{"compound": "gaseous PI3", "system": "name: phosphorus triiodide", "method": "r²SCAN-D4//ωB97X-D3(BJ)", "remark": "not checked against measurements", "adiabatic ionisation energy [eV]": 8.44, "vertical electron affinity (VEA) [eV]": 1.23, "electron affinity (adiabatic) [eV]": 2.22, "VDE (anion) [eV]": 2.98}
{"compound": "gaseous BH", "system": "name: boron monohydride", "method": "r²SCAN-D4//ωB97X-D3(BJ)", "adiabatic ionisation energy [eV]": 9.36}
{"compound": "gaseous TiCl2(NMe2)2", "system": "name: dichlorobis(dimethylamido)titanium", "method": "B2GP-PLYP-D3(BJ)//ωB97X-D3(BJ)", "remark": "not checked against measurements; spin-contaminated", "adiabatic ionisation energy [eV]": 8.22}
{"compound": "gaseous Ni(NH3)", "system": "name: amminenickel", "method": "ωB97M-V//ωB97X-D3(BJ)", "remark": "not checked against measurements; a ground state's spin is unsure; spin-contaminated", "adiabatic ionisation energy [eV]": 5.64, "AEA to a weakly bound anionic complex of fragments [eV]": 0.58}
{"compound": "gaseous CoCl2(AsH3)", "system": "name: (arsine)dichlorocobalt", "method": "r²SCAN-D4//ωB97X-D3(BJ)", "remark": "not checked against measurements; a ground state's spin is unsure", "adiabatic ionisation energy [eV]": 8.59}
{"compound": "gaseous Ti(vinyl)4", "system": "name: tetravinyltitanium", "method": "B2GP-PLYP-D3(BJ)//ωB97X-D3(BJ)", "remark": "not checked against measurements", "adiabatic ionization energy (rearranged cation) [eV]": 5.21, "vertical electron affinity (VEA) [eV]": 0.39, "electron affinity (adiabatic) [eV]": 1.03, "VDE (anion) [eV]": 1.38}
{"compound": "gaseous Nb(O)H2", "system": "name: dihydridooxoniobium", "method": "CCSD(T)//ωB97X-D3(BJ)", "remark": "not checked against measurements; a ground state's spin is unsure", "adiabatic ionization energy (rearranged cation) [eV]": 7.90}
{"compound": "gaseous BMeBr2", "system": "name: dibromo(methyl)borane", "method": "r²SCAN-D4//ωB97X-D3(BJ)", "adiabatic ionisation energy [eV]": 9.87}
{"compound": "gaseous RhF(OH)", "system": "name: fluoro(hydroxo)rhodium", "method": "B2GP-PLYP-D3(BJ)//ωB97X-D3(BJ)", "remark": "not checked against measurements", "adiabatic ionisation energy [eV]": 9.87, "vertical electron affinity (VEA) [eV]": 2.18, "electron affinity (adiabatic) [eV]": 2.32, "VDE (anion) [eV]": 2.53}
{"compound": "gaseous MoCp", "system": "name: (cyclopentadienyl)molybdenum", "method": "B2GP-PLYP-D3(BJ)//ωB97X-D3(BJ)", "remark": "this method's mean absolute error is over its lab check's limit", "adiabatic ionisation energy [eV]": 5.63}
{"compound": "gaseous CoMe2", "system": "name: dimethylcobalt", "method": "r²SCAN-D4//ωB97X-D3(BJ)", "remark": "not checked against measurements", "adiabatic ionisation energy [eV]": 7.40, "vertical electron affinity (VEA) [eV]": 1.19, "electron affinity (adiabatic) [eV]": 1.53, "VDE (anion) [eV]": 1.54}
{"compound": "gaseous AsCl3", "system": "name: arsenic trichloride", "method": "r²SCAN-D4//ωB97X-D3(BJ)", "remark": "not checked against measurements", "adiabatic ionisation energy [eV]": 10.20, "electron affinity (adiabatic) [eV]": 1.87, "VDE (anion) [eV]": 3.67}
{"compound": "gaseous CHCl=CHCl", "system": "name: (Z)-1,2-dichloroethylene", "method": "CCSD(T)//ωB97X-D3(BJ)", "remark": "the ion is twisted about the double bond", "adiabatic ionisation energy [eV]": 9.60}
{"compound": "gaseous ScCl(OEt)", "system": "name: chloro(ethoxo)scandium", "method": "ωB97M-V//ωB97X-D3(BJ)", "remark": "not checked against measurements", "adiabatic ionisation energy [eV]": 6.28}
{"compound": "gaseous GeHBr3", "system": "name: tribromogermane", "method": "r²SCAN-D4//ωB97X-D3(BJ)", "remark": "not checked against measurements", "adiabatic ionisation energy [eV]": 10.02, "vertical electron affinity (VEA) [eV]": 0.65, "electron affinity (adiabatic) [eV]": 1.88, "VDE (anion) [eV]": 3.18}
{"compound": "gaseous Ru(O)H", "system": "name: hydridooxoruthenium", "method": "PBE0-D3(BJ)//ωB97X-D3(BJ)", "remark": "not checked against measurements; a ground state's spin is unsure", "adiabatic ionisation energy [eV]": 9.17, "electron affinity (adiabatic) [eV]": 1.27, "VDE (anion) [eV]": 1.30}
{"compound": "gaseous SI2", "system": "name: sulfur diiodide", "method": "ωB97M-V//ωB97X-D3(BJ)", "adiabatic ionisation energy [eV]": 8.75}
{"compound": "gaseous SbCl(NMe2)", "system": "name: chloro(dimethylamido)antimony", "method": "ωB97M-V//ωB97X-D3(BJ)", "remark": "not checked against measurements", "adiabatic ionisation energy [eV]": 6.86}
{"compound": "gaseous BH(SMe)", "system": "name: hydrido(methanethiolato)boron", "method": "ωB97M-V//ωB97X-D3(BJ)", "remark": "not checked against measurements", "adiabatic ionisation energy [eV]": 7.02}
{"compound": "gaseous Rh(SiH3)", "system": "name: (silyl)rhodium", "method": "B2GP-PLYP-D3(BJ)//ωB97X-D3(BJ)", "remark": "not checked against measurements", "adiabatic ionization energy (rearranged cation) [eV]": 7.22}
{"compound": "gaseous AlMeEt", "system": "name: ethyl(methyl)aluminium", "method": "r²SCAN-D4//ωB97X-D3(BJ)", "adiabatic ionisation energy [eV]": 6.21}
{"compound": "gaseous NO3", "system": "name: the neutral radical of the nitrato ligand", "method": "ωB97M-V//ωB97X-D3(BJ)", "remark": "not checked against measurements", "AIE (cation is a loosely bound fragment complex) [eV]": 11.49, "vertical electron affinity (VEA) [eV]": 3.73, "VDE (anion) [eV]": 4.23}
{"compound": "gaseous NiCp(allyl)", "system": "name: (allyl)(cyclopentadienyl)nickel", "method": "B2GP-PLYP-D3(BJ)//ωB97X-D3(BJ)", "remark": "not checked against measurements", "adiabatic ionization energy (rearranged cation) [eV]": 7.21, "electron affinity (adiabatic) [eV]": 0.08}
{"compound": "gaseous Ru(NH2)3", "system": "name: triamidoruthenium", "method": "r²SCAN-D4//ωB97X-D3(BJ)", "remark": "not checked against measurements; a ground state's spin is unsure", "adiabatic ionisation energy [eV]": 7.37}